| Crystal | Case | Functional | Remark | Result |
|---|---|---|---|---|
| bare (110)-oriented molybdenum surface | ordered monolayer of the carboxylic acid C5H10O2 (R-COOH → RCOO* + ½ H2, R = butyl), 4.09 molecules/nm², 2 per cell | r2SCAN+rVV10 on rev-vdW-DF2 geometries | this kind of calculation missed its lab check; such changes were mostly too negative; a carboxylate has bent over, and binds through its carbon too | Φ_coated − Φ_uncoated -0.84 eV |
| bare (110)-oriented tungsten surface | ordered monolayer of the carboxylic acid C13H10O2 (R-COOH → RCOO* + ½ H2, R = biphenyl-4-yl), 3.54 molecules/nm², 1 per cell | r2SCAN+rVV10 on rev-vdW-DF2 geometries | this kind of calculation missed its lab check; such changes were mostly too negative; a carboxylate has bent over, and binds through its carbon too | Φ_coated − Φ_uncoated -1.12 eV |
| bare (111)-oriented copper surface | ordered monolayer of the phosphonic acid C12H11O3P (R-PO(OH)2 → RPO3H* + ½ H2, R = biphenyl-4-yl), 3.64 molecules/nm², 1 per cell | optB88-vdW on rev-vdW-DF2 geometries | this kind of calculation missed its lab check; such changes were mostly too negative; noisy by about 0.05 eV | Φ_coated − Φ_uncoated -0.94 eV |
| bare α-Al2O3(0001) | ordered monolayer of the thiol C6H6S (R-SH → RS* + H*, R = phenyl, H* on a surface anion), 5.11 molecules per nm², 2 per cell | optB88-vdW on rev-vdW-DF2 geometries | this kind of calculation missed its lab check; such changes were mostly too negative | ΔWF upon coating (vacuum-level offset, band bending not included) 0.52 eV |
| adsorbate-free monoclinic HfO2(-111) surface | ordered monolayer of the carboxylic acid C5H10O2 (R-COOH → RCOO* + H*, R = butyl, H* on a surface anion), 4.58 molecules/nm², 2 per cell | BEEF-vdW on rev-vdW-DF2 geometries | this kind of calculation missed its lab check; such changes were mostly too negative | ΔWF upon coating (vacuum-level offset, band bending not included) -1.43 eV |
| clean anatase TiO2(101) surface | ordered monolayer of the alcohol C4H10O (R-OH → RO* + H*, R = butyl, H* on a surface anion), 2.58 molecules/nm², 1 per cell | r2SCAN+rVV10 on rev-vdW-DF2 geometries | this kind of calculation missed its lab check; such changes were mostly too negative; protons moved, so the layer isn't quite the equation's product | ΔWF upon coating (vacuum-level offset, band bending not included) -1.89 eV |